Calculated properties

Formula; Symmetry; System; Functional; Remark; Result
Ti2NbB4; Immm; Sn substituting for Nb, 1 in 5; optB88-vdW; -; electronic density of states near the Fermi level (within about 0.4 eV) 0.309 states/eV per atom
La7Zr; Fm-3m; Lu substituting for La (next to 12 La), 1 in 28; SOGGA11; -; electronic density of states near the Fermi level (within about 0.4 eV) 1.572 states/eV per atom
inverse Heusler Mn2CoGa; -; Mo(Mn) (next to 4 Co and 4 Mn), 1-in-16 replacement; PBEsol; doubtful; "electronic density of states near the Fermi level (within about 0.4 eV) 0.558 states/eV per atom; electron spin polarization in an energy window around EF 54.22 %; net spin magnetization integrated over the cell 15.14 Bohr magnetons; maximum local spin moment 2.668 Bohr magnetons"
TiWAs2; Pmc2_1; -; LDA; -; electronic density of states near the Fermi level (within about 0.4 eV) 0.459 states/eV per atom
YZr4O9; P1; neutral V(O) (site 2 of 9), 28 atoms/cell; HSE06; -; electronic density of states near the Fermi level (within about 0.4 eV) 0.032 states/eV per atom
Zr8C4O; P-4m2; neutral V(Zr) (site 1 of 4), 26 atoms/cell; optB88-vdW; -; electronic density of states near the Fermi level (within about 0.4 eV) 0.563 states/eV per atom
Nb3Au; Pm-3n; Pb(Nb), 1-in-24 replacement; PBEsol; -; electronic density of states near the Fermi level (within about 0.4 eV) 1.067 states/eV per atom
Hf5Co2Au; I4/mcm; -; MS-PBEl; -; electronic density of states near the Fermi level (within about 0.4 eV) 0.944 states/eV per atom
YNiSn; P31m; In(Sn), 1-in-9 replacement; PBEsol; -; electronic density of states near the Fermi level (within about 0.4 eV) 0.489 states/eV per atom
ordered Ge0.75Si0.25C; Pm; -; HSE06; -; electronic density of states near the Fermi level (within about 0.4 eV) 0.167 states/eV per atom
Ba3Au4; R-3; -; HISS; -; electronic density of states near the Fermi level (within about 0.4 eV) 0.489 states/eV per atom
CoNi2Cu2; P-3m1; Pd(Co), 1-in-7 replacement; PBEsol; -; "electronic density of states near the Fermi level (within about 0.4 eV) 0.921 states/eV per atom; electron spin polarization in an energy window around EF -52.41 %; net spin magnetization integrated over the cell 17.55 Bohr magnetons; maximum local spin moment 1.734 Bohr magnetons"
Pt2SSeTe2; P-3m1; Br(S), 1-in-6 replacement; MS1; -; electronic density of states near the Fermi level (within about 0.4 eV) 0.404 states/eV per atom
NdFe4Al8; I4/mmm; neutral Fe(Al) (14-fold site), 26 atoms/cell; HSE06; -; "electronic density of states near the Fermi level (within about 0.4 eV) 0.294 states/eV per atom; electron spin polarization in an energy window around EF -18.76 %; net spin magnetization integrated over the cell 28.29 Bohr magnetons; maximum local spin moment 3.045 Bohr magnetons"
SrIrIn4; Pmma; Zn substituting for In (next to 2 Ir), 1 in 16; HSE06; -; electronic density of states near the Fermi level (within about 0.4 eV) 0.275 states/eV per atom
Zr3Nb2CN4; Cm; Ti(Nb) (next to 3 C and 3 N), 1-in-6 replacement; LDA; -; electronic density of states near the Fermi level (within about 0.4 eV) 0.349 states/eV per atom
Mg6Ag2Ga; P-3m1; -; LDA; doubtful; electronic density of states near the Fermi level (within about 0.4 eV) 0.269 states/eV per atom
CaPt7Bi2P2; I4/mmm; neutral Ca(Bi), 24 atoms/cell; r²SCAN; -; electronic density of states near the Fermi level (within about 0.4 eV) 0.344 states/eV per atom
Cu15In4; P4/mmm; Pd(Cu) (site 4 of 6), 3.33% Pd doping; PBEsol; -; electronic density of states near the Fermi level (within about 0.4 eV) 0.316 states/eV per atom
Ni5Al; P-62m; -; OFR2; -; "electronic density of states near the Fermi level (within about 0.4 eV) 1.341 states/eV per atom; electron spin polarization in an energy window around EF -25.94 %; maximum local spin moment 0.262 Bohr magnetons"
Zr3Ni8Al; Cm; neutral V(Zr) (next to 3 Al, 12 Ni and 1 Zr), 36 atoms/cell; r²SCAN+rVV10; -; electronic density of states near the Fermi level (within about 0.4 eV) 0.750 states/eV per atom
NbReS2Te2; Imm2; neutral S vacancy (next to 2 Nb and 1 Re), 36-atom cell; r²SCAN+SOC; -; electronic density of states near the Fermi level (within about 0.4 eV) 0.476 states/eV per atom
Zr2PtGa2; P4/mbm; neutral H(i), 30 atoms/cell; PBEsol; -; electronic density of states near the Fermi level (within about 0.4 eV) 0.403 states/eV per atom
TiPdNi4; F-43m; neutral V(Ni), 24 atoms/cell; HSE06; -; "electronic density of states near the Fermi level (within about 0.4 eV) 0.380 states/eV per atom; electron spin polarization in an energy window around EF -18.20 %; net spin magnetization integrated over the cell 5.967 Bohr magnetons; maximum local spin moment 0.800 Bohr magnetons"